Formula  Space group  System  Method  Remark  Result
a-In–Ga–Zn–O with cation ratio In:Ga:Zn = 3:1:1  -  O atom (bonded to 3 In at 2.01 to 2.15 Å), defect-free quenched configuration #5  r²SCAN with semicore states  such values missed their lab check; a learned potential made the glass  ¹⁷O C_Q 4.61 MHz
α-Ge  -  (Ga(Ge) + S(Ge)) complex, at the measured lattice, charge 0, spin 1/2, about C3v symmetry, nucleus: Ge with 4 Ge at 2.45 Å, 7.94 Å from the atom with the most spin, mean of 6 alike  DD-PBE0 on HSE06 geometries  the cell is far too small for this state; sensitive to the k-mesh  local spin population from Voronoi analysis 0.009 electrons
Ta4N3 (tantalum nitride)  I4/mmm, #139  In hopping between interstitial positions, NaCl-derived structure with ordered structural vacancies  DFT (r2SCAN)  not checked against measurements; the ideal crystal is unstable in this method  migration energy in the (001) plane 3.08 eV; upper bound on the migration barrier for three-dimensional diffusion 3.42 eV; solution energy at the highest saddle point, relative to bulk In 12.01 eV
monoclinic Ga2O3  -  O(i) center, M_tot = 0 μ_B at q = 0, M_tot = 1 μ_B at q = -1, metastable state at q = 0  DD-r²SCAN  one charge is never the lowest (negative U)  total mass-weighted distortion ΔQ (0/-1) 6.02 amu^½ Å; ΔR_max between charge states 0 and -1 0.90 Å
a-Ga-Zn-O (cation ratio Ga:Zn = 5:1)  -  O atom (bonded to 1 Ga and 2 Zn; 2.47 Å from the defect) at interstitial H (charge -1; as H on metal; nearest metals Ga at 1.6 Å, Zn at 2.0 Å, Ga at 3.1 Å, Zn at 3.1 Å and Zn at 3.2 Å)  DFT (r2SCAN)  such values missed their lab check; a learned potential made the glass; usually not the lowest form at this charge; includes a lasting rearrangement of the glass  ¹⁷O C_Q 5.38 MHz; EFG asymmetry parameter η 0.46
Nb5B6 (niobium boride)  Cmmm, #65  in the setting with a < b  TASK  not checked against measurements  Sharvin conductance per unit area through the (001) plane 0.561 ×10¹⁵ S/m²; Sharvin conductance per unit area through the (100) plane 0.625 ×10¹⁵ S/m²; Sharvin conductance per unit area through the (010) plane 0.582 ×10¹⁵ S/m²; Sharvin conductance per unit area through the (110) plane 0.626 ×10¹⁵ S/m²; Sharvin conductance per unit area through the (101) plane 0.580 ×10¹⁵ S/m²; Sharvin conductance per unit area through the (011) plane 0.561 ×10¹⁵ S/m²
product complex of the gas-phase ligand exchange Pt(CH3)2(cod) + SiCl4 → Pt(CH3)(cod)Cl + SiCl3CH3  -  singlet; cod: 1,5-cyclooctadiene  PBE0-D3(BJ)//ωB97X-D3(BJ)  not checked against measurements  relative enthalpy at 298 K (vs. separated reactants) -85.4 kJ mol⁻¹
wurtzite GaN  P63mc  Si on Ga's site next to interstitial N, charge +1, Cs symmetry, atom: the defect's Si, with 4 N as neighbours  DFT (r2SCAN)  -  Einstein frequency along the stiffest axis (all other atoms fixed) 613 cm⁻¹; middle principal Einstein frequency of the atom with the rest of the lattice held fixed 565 cm⁻¹; Einstein wavenumber along the softest principal axis (all other atoms fixed) 500 cm⁻¹
alpha-quartz SiO2  P3221, #154  (Ge(Si) + S(O)) complex, charge -1, spin 1/2, about C1 symmetry, nucleus: O with 1 Si at 1.58 Å and 1 Ge at 1.82 Å, 1.82 Å from the atom with the most spin  PBEsol on HSE06 geometries  a lower, rearranged state exists  isotropic ¹⁷O hyperfine constant A_iso -35.1 MHz; ¹⁷O anisotropic HFCC A_aniso (A∥ = A_iso + 2A_aniso) -2.49 MHz; nuclear quadrupole coupling constant of ¹⁷O -5.65 MHz; local spin population from Voronoi analysis 0.018 electrons
clean monoclinic ZrO2(-111) surface  -  ligand transfer O* + BBr3 → O-BBr2* + Br*, which hands Br to a top Zr atom (originally bonded to 6 O), in-plane supercell area: 1.33 nm2  HSE06-D3(BJ)//r²SCAN+rVV10  not checked against measurements; a higher saddle may lie on the way; the ligand ends on another atom; the saddle covers only a later part of the step; the saddle covers only part of the step  reverse barrier 0.21 eV
SiO2/Si3N4 stack  -  N atom (bonded to 1 H at 1.01 Å and 2 Si at 1.71 to 1.75 Å; 5.1 Å from the defect's centre; 2.9 Å into the amorphous Si3N4 from the other interface) at an N vacancy (charge -1; 5.8 Å into the amorphous Si3N4 from the interface) in a stack  HSE06 ΔSCF  atoms' shifts narrowly missed their lab check; one small model of the interface; a lower structure may be missing  N 1s core-level shift (CLS) referenced to the same atom in the defect-free cell -0.17 eV
an In vacancy with added 2 H near the interface of amorphous HfO2 on amorphous In2O3  -  0.8 Å into the amorphous In2O3 from interface 1  hybrid DFT (HSE06)  one site in one model; this method missed its lab check  17O isotropic hyperfine interaction at the main spin-bearing atom, charge state 0 -61.6 MHz
2H-MoS2  P63/mmc, #194  Cl(S) center, spin magnetic moments of 0 and 1 μB in charge states +1 and 0, respectively  DFT (r2SCAN)  this method missed its lab check  E(+1/0) - E_VBM 0.69 eV; E_CBM - E(+1/0) 0.30 eV
V_O near the interfaces of a Hf0.5Zr0.5O2/SiO2 bilayer on Si(001)  -  1.6 Å into the amorphous SiO2 from interface 2, the first interface of SiO2 with Hf0.5Zr0.5O2, at a site bonded to 2 Si, Fermi level at the VBM of Si, against O2 molecules  hybrid DFT (HSE06)  one site in one model; not checked against measurements  defect formation energy E_f for q = 0 5.07 eV
elementary step CH3CH2I* ⟶ CH3CHI* + H* on a Ru(0001) surface precovered with 1,5-cyclooctadiene at 1.3 nm⁻²  -  1.59 nm² cell, cod: 1,5-cyclooctadiene  harmonic transition-state theory on optB88-vdW//rev-vdW-DF2  the same calculation in rev-vdW-DF2 missed its lab check on clean surfaces' barriers; a lower path, on which other bonds change too, may exist; may be too fast, as any rise to the separated fragments isn't counted; a reactant or product has no intact minimum; further bonds break past the saddle  base-10 logarithm of the forward reaction rate constant in s⁻¹ at 200 °C 3.5; base-10 logarithm of the forward reaction rate constant in s⁻¹ at 300 °C 5.1; base-10 logarithm of the forward reaction rate constant in s⁻¹ at 400 °C 6.2
RuSi (ruthenium silicide)  Pm-3m, #221  vacancy-assisted Be migration, on the Si sublattice, in a pair with one Si vacancy  PBEsol on r²SCAN geometries  not checked against measurements; may not be converged with the cell's size  solute–vacancy binding enthalpy at 0 K (positive when the pair is bound) -0.28 eV
buckled-dimer Si0.5Ge0.5(100)p(2×2) surface without adsorbates  -  surface Si atom (bonded to 2 Si and Ge, and to C of the adsorbate; 0.4 Å below the adsorbate-free surface's top heavy atom) beside reacted Pt(MeCp)Me3 (split into C8H13Pt (on Ge and Si) and CH3 (on Si)), adsorbed at a surface density of 0.82 × 10¹⁴ per cm²  r²SCAN on r²SCAN+rVV10 geometries  one random arrangement of the alloy; other products may be lower  Si Bader charge (ground state) 0.83 e; Bader charge on core-ionised Si, counting the hole's positive charge -0.47 e
bare θ-TaN(0001), ending in Ta  -  ordered monolayer of the phosphonic acid C8H19O3P (R-PO(OH)2 → RPO3H* + ½ H2, R = octyl), 4.48 molecules per nm², 1 per cell  r²SCAN+rVV10 on rev-vdW-DF2 geometries  this kind of calculation missed its lab check; such changes were mostly too negative  work function shift relative to the uncoated surface -3.60 eV
alpha-Al2O3  R-3c, #167  (Si(Al) + Zn(Al)) complex, lowest-energy configuration for each charge state  DD-r²SCAN  its two charges lie on unlike sites or axes; not checked against measurements  E(+1/0) - E_VBM 1.27 eV; d(ET − EV)/dp, +1/0 level 3 meV/GPa; ∂(E_CBM − ε(+1/0))/∂P 47 meV/GPa
carbon-depositing step CHC* → CH* + C* on mixed silicon/titanium-terminated Ti5Si3(0001)  -  -  RPBE//rev-vdW-DF2  not checked against measurements; the program warned about an electronic state; an adsorbed atom has sunk below the surface  reaction energy at infinite separation of the adsorbed species -1.68 eV
layered hexagonal (held flat) AlN with C on 2.08% of the anion sites and O on 2.08% of the anion sites  -  no external stress, supercell composition Al48CN46O  DFT (LDA)  not checked against measurements  a lattice parameter 3.275 Å; unit-cell dimension along the c axis 4.123 Å
Si(OEt)4 adsorbed on W(110), with half a layer of O in threefold hollows (2×1)  -  undissociated, 0.88 molecules/nm²  r²SCAN+rVV10  -  shortest bond from adsorbate O to surface W 2.52 Å; largest change in C–O bond distance upon adsorption 0.048 Å; largest change in Si–O bond distance upon adsorption 0.038 Å
rutile SnO2  -  Ni(Sn) center, M_tot = 0 μ_B at q = 0, M_tot = 1 μ_B at q = -1, metastable state at q = -1  DD-r²SCAN  a lower electronic state was found  total mass-weighted distortion ΔQ (0/-1) 1.58 amu^½ Å; ΔR_max between charge states 0 and -1 0.12 Å
a-In–Ga–Zn–O with cation ratio In:Ga:Zn = 1:3:6  -  Ga atom (bonded to 4 O; 3.68 Å from the defect) at an O vacancy with one H 2.4 Å away (charge -1; as H on metal; the missing O was bonded to 2 In, 1 Ga and 1 Zn; the metals nearest to the vacant site are In at 1.7 Å, Ga at 1.9 Å, Zn at 2.3 Å, In at 2.6 Å and Zn at 3.4 Å)  DFT (r2SCAN)  not checked against measurements; a learned potential made the glass; it may ionize in a larger cell; metals trap two of the electrons, and in HSE06 such forms are almost never as stable as charge +1; without the cell's charged background, about 0.2 eV higher per unit of positive charge; with the core hole its sign may differ  initial-state contribution to the Ga 1s binding energy shift from the average over Ga atoms in the defect-free film -0.05 eV; ΔEB(Ga 1s, initial state) with respect to the same site in the defect-free cell -0.48 eV